Simulation summary

Q: What does r²SCAN+rVV10 give for the reaction Ge-Se + H2O → Ge-OH + H-Se of one molecule with one Ge-Se bond in amorphous GeSe (at one 2.4 Å bond picked for a low product, with the attacked Ge bonded to 4 Se, and the leaving Se to 2 Ge at an angle of 94° to the bond) (remark: a learned potential made the glass; a higher saddle may lie on the way)?
A: The zero-point correction to ETS, with the free gas and the empty glass as reference is 0.04 eV.

Q: What does r²SCAN+rVV10 give for the reaction Hf-O + NH3 → Hf-NH2 + H-O of one molecule with one Hf-O bond in amorphous La2Hf2O7 (at one 2.03 Å bond picked for a low transition state, with the attacked Hf bonded to 6 O, and the leaving O to 1 Hf and 3 La at angles of 87°, 95° and 96° to the bond) (remark: a learned potential made the glass; other bonds change too; the attacked bond doesn't fully break; a higher saddle may lie on the way)?
A: The zero-point correction to ETS, with the free gas and the empty glass as reference is -0.01 eV.

Task: estimate the r²SCAN+rVV10 result for the reaction Al-O + H2 → Al-H + H-O of one molecule with one Al-O bond in Al2SiO5 glass (for cleavage of one 1.7 Å bond chosen for its low transition- and final-state energies, with attack on Al bound to 4 O and the leaving O bridging 2 Al at 126°) (remark: a learned potential made the glass; other bonds change too; the attacked bond doesn't fully break).
Answer: zero-point correction to ETS, with the free gas and the empty glass as reference 0.06 eV

Task: estimate the r²SCAN+rVV10 result for the reaction C-C + HBr → C-Br + H-C of one molecule with one C-C bond in a-C:H with 36 at.% H (modeled as C96H54) (at one 1.58 Å bond picked for a low transition state, with the attacked C bonded to 4 C, and the leaving C to 1 H and 2 C at angles of 110° and 125° to the bond) (remark: the glass is a bond-switching model; a higher saddle may lie on the way).
Answer: zero-point correction to ETS, with the free gas and the empty glass as reference 0.19 eV

Task: estimate the r²SCAN+rVV10 result for the etch step (*N)2(*NH)Si(CH3) + HCl(g) → (*N)2(*NH)SiCl + CH4(g) (HCl replacing CH3) on β-Si3N4(0001) with 6.0 NH2 and 6.0 NH per nm² (1.50 nm² cell) (remark: the saddle may be that of another motion).
Answer: ZPE correction to the transition-state energy relative to the separated reactants 0.07 eV

Task: estimate the r²SCAN+rVV10 result for the reaction Si2H6(g) → SiH3* + SiH3* (dissociative adsorption; SiH3 goes to the In adatom and SiH3 to the In rest atom) at an adatom and the nearest rest atom (bare In and bare In) on In-adatom-stabilized clean InN(0001)-(2×2) surface (lateral cell area of 1.30 nm²) (remark: its electronic state is in doubt).
Answer: zero-point energy correction to the transition-state energy relative to the separated reactants -0.10 eV and zero-point vibrational contribution to the energy of reaction, with the separated reactants as the zero of energy and the product as the final state -0.02 eV

Q: What does r²SCAN+rVV10 give for the etch step *SnF2 + HCl(g) → *SnF2-Cl + H (on 1 O) (HCl splitting its H-Cl bond) on fluorine-terminated rutile SnO2(110), terminal F 4.7 nm⁻², bridging F 4.7 nm⁻² (Sn site with starting neighbours O 2.02, O 2.02, O 2.03, O 2.03, F 2.08, F 2.08 Å, cell area 1.29 nm²) (remark: sensitive to the slab's thickness)?
A: The ZPE correction to the transition-state energy relative to the separated reactants is 0.02 eV and the zero-point energy difference, product minus isolated reactants is 0.13 eV.